Computed values

Formula	Symmetry	System	Method	Remark	Result
Mn₅S₆	P3̄1c, No. 163	-	DFT (PBEsol)	not the ground state	mean density of states in a window of roughly ±0.4 eV centred on EF 0.729 states/eV per atom; spin polarisation of the electronic states near the Fermi level -26.93 %; largest atomic spin magnetic moment 2.355 Bohr magnetons
Zr₂PtNiSi₄	Cmc2₁, No. 36	(001) in-plane biaxial strain of +2.25%, no out-of-plane cell relaxation	DFT (r2SCAN)	-	mean density of states in a window of roughly ±0.4 eV centred on EF 0.476 states/eV per atom; strain energy 15.41 meV atom⁻¹; direction-averaged in-plane stress σip (positive for tension) 6.614 GPa
Ru₄CoIr₇	C2, No. 5	-3.6% [010] uniaxial strain, lateral dimensions fixed	DFT (r2SCAN)	-	mean density of states in a window of roughly ±0.4 eV centred on EF 0.903 states/eV per atom; strain energy 43.02 meV atom⁻¹; uniaxial normal stress (compression negative) -29.77 GPa
TiMo₃S₂Se₄Te₂	P3m1, No. 156	-	r2SCAN+D3(BJ)	-	mean density of states in a window of roughly ±0.4 eV centred on EF 0.223 states/eV per atom; spin polarisation of the electronic states near the Fermi level 25.37 %; largest atomic spin magnetic moment 0.835 Bohr magnetons
VAu₃	Pm3̄m, No. 221	magnetic configuration: parallel	DFT (r2SCAN)	-	mean density of states in a window of roughly ±0.4 eV centred on EF 0.850 states/eV per atom; spin polarisation of the electronic states near the Fermi level 56.79 %; largest atomic spin magnetic moment 2.735 Bohr magnetons
Ta2MoO8	Cmmm	-	DFT (PBEsol)	-	mean density of states in a window of roughly ±0.4 eV centred on EF 0.178 states/eV per atom
IrCo2Ni8	C2/m	-2% uniaxial strain along [010]	DFT (r2SCAN)	-	mean density of states in a window of roughly ±0.4 eV centred on EF 0.999 states/eV per atom; spin polarisation of the electronic states near the Fermi level -64.33 %; largest atomic spin magnetic moment 1.970 Bohr magnetons
HT-TiPtGe	-	-	optB88-vdW	-	mean density of states in a window of roughly ±0.4 eV centred on EF 0.479 states/eV per atom
Ti₅Mo₆Cu	Immm, No. 71	-	DFT (PBEsol)	-	mean density of states in a window of roughly ±0.4 eV centred on EF 1.217 states/eV per atom
MoCo₂Al	Fm3̄m, No. 225	++−− spin pattern	WC	-	mean density of states in a window of roughly ±0.4 eV centred on EF 1.069 states/eV per atom; largest atomic spin magnetic moment 0.940 Bohr magnetons; relative energy vs. the run started with all spins parallel 35.90 meV per Co atom
γ-trititanium pentoxide	C2/c, No. 15	-3.6% [100] uniaxial strain, lateral dimensions fixed	DFT (r2SCAN)	-	mean density of states in a window of roughly ±0.4 eV centred on EF 0.593 states/eV per atom; strain energy 12.36 meV atom⁻¹; uniaxial normal stress (compression negative) -9.970 GPa
Pd₆Au₅In	P2/m, No. 10	cell parameters taken from Pd₆Au₅Ag	hybrid DFT (HSE06)	-	mean density of states in a window of roughly ±0.4 eV centred on EF 0.335 states/eV per atom
ZrTaTi₂V₂Ru₂	P4̄m2, No. 115	-	DFT (PBEsol)	-	mean density of states in a window of roughly ±0.4 eV centred on EF 1.137 states/eV per atom; largest atomic spin magnetic moment 1.088 Bohr magnetons
ZnVO₃	R3̄, No. 148	-	DFT (r2SCAN)	-	mean density of states in a window of roughly ±0.4 eV centred on EF 0.389 states/eV per atom; spin polarisation of the electronic states near the Fermi level 95.93 %; largest atomic spin magnetic moment 1.526 Bohr magnetons
ScTi₅N₆	C2/m, No. 12	-	DFT (PBEsol)	-	mean density of states in a window of roughly ±0.4 eV centred on EF 0.376 states/eV per atom
NiWSe₄	P2/c, No. 13	uniaxial strain ∥ [100]: +1.5%	DFT (PBEsol)	-	mean density of states in a window of roughly ±0.4 eV centred on EF 0.625 states/eV per atom; strain energy 1.178 meV atom⁻¹; uniaxial normal stress (compression negative) 1.359 GPa